First-principles data

AlB₃N₄ [Pmm2] / HSE / calculated lowest direct band-gap energy E_dir 4.281 eV
RuNiSi₂ [P4/mmm] / GGA-PBE / ΔEf -0.45 eV per atom
MnFe4O7 [C2/c] / PBE+U / total magnetic moment per atom 0.00 μB per atom
ordered W₀.₃₇₅Mo₀.₆₂₅N [P3m1], +2.4% uniaxial strain along [0001] / GGA-PBE / electronic DOS in a window of about ±0.4 eV centered on the Fermi energy 0.400 states/eV per atom
WNbCo₆ [P6̄m2], at 20 GPa / GGA-PBE / electronic DOS in a window of about ±0.2 eV centered on the Fermi energy 0.944 states/eV per atom
SrPbRu₂O₆ [I4̄2m], +0.5% biaxial strain in the (001) plane / MACE-MPA-0 (machine-learned potential) / V/N 12.7 Å^3/atom
Fe2AsBr [P-6m2], spins ferromagnetic / LDA (remark: doubtful: it includes the strain energy of another functional's geometry) / ΔEf 0.06 eV per atom
Ga₂AlPAs₂ [Imm2] / GGA-PBE / ΔEf -0.42 eV per atom
DyY₂O₄Cl [P4/mmm] / GGA-PBE / maximum spin magnetic moment on a single atom 4.824 μ_B
Fe₂Co₃Ni₃ [P4mm] / GGA-PBEsol / ΔEf -0.04 eV per atom
Zr2PbSi3 [C2/m] / GGA-PBEsol / electronic DOS in a window of about ±0.4 eV centered on the Fermi energy 0.337 states/eV per atom
anatase titania, +1% biaxial strain in the (001) plane / HSE / calculated E_gap 3.55 eV; vs expt.: unstrained TiO2 (anatase, I41/amd): band gap = 3.2 eV (bulk)